Crystal; Symmetry; System; Functional; Remark; Result
monoclinic ZrO2; #14; defect pair of La incorporated on the Zr sublattice and Ta incorporated on the Zr sublattice, charge +1, spin 1/2, about C1 symmetry, nucleus: Zr with 7 O at 2.03 to 2.27 Å, 2.27 Å from the atom with the most spin; hybrid DFT (HSE06); "not checked against measurements; a lower, rearranged state exists"; "e²qQ/h (⁹¹Zr) -22.8 MHz; asymmetry parameter η 0.64"
HfZrO4; Pc; Sr on Hf's site next to Sr on Hf's site, polar orthorhombic phase, Hf and Zr in alternate (001) planes, charge -1, spin 1/2, about C1 symmetry, nucleus: Zr with 7 O at 2.03 to 2.38 Å, 2.11 Å from the atom with the most spin; r2SCAN on HSE06 geometries; "this charge is never the stable one; the sign means little, as η is near 1"; e²qQ/h (⁹¹Zr) -21.5 MHz